DFT results

hydroxyl-covered anatase TiO$_{2}$(001) with a terminal OH density of 4.7 × 10¹⁴ cm⁻², surface Ti atom (bonded to 5 O, and to O of the adsorbate; 1.5 Å below the adsorbate-free surface's top heavy atom) beside the adsorbed product of the step O-H* + Ti(OEt)4 → O-Ti(OEt)3* + EtOH, surface coverage 0.78 nm⁻²
functional: HSE06 ΔSCF on r²SCAN+rVV10 geometries
remark: its lab check passed, but had no case like this; the real surface's full reconstruction is left out; its calibration, in a metal, may not carry over; the product may have lower forms; less sure for a transition metal in a compound
Ti 2p3/2 binding energy (referenced to the vacuum level of the adsorbate-free surface, calibrated to one measured line): 463.67 eV

uncovered (0001) face of titanium, surface Ti atom (bonded to H and 9 Ti, and to 2 O and C of the adsorbate; 0.5 Å above the adsorbate-free surface's top heavy atom) beside reacted acetylacetone (enol) (split into C5H7O (on Ti), O (on Ti) and H (on Ti)), surface coverage 0.84 nm⁻²
functional: r²SCAN ΔSCF on r²SCAN+rVV10 geometries
remark: its lab check passed, but had no case like this; other products may be lower
binding energy of the Ti 2p3/2 photoemission line (zero at the Fermi level, calibrated using one measured line): 454.25 eV
Ti 2p3/2 binding energy shift relative to the substrate peak: 0.52 eV
initial-state part of BE(Ti 2p3/2) − BE(substrate Ti 2p3/2): 0.76 eV
screening component of the substrate-referenced titanium 2p3/2 binding-energy shift: -0.24 eV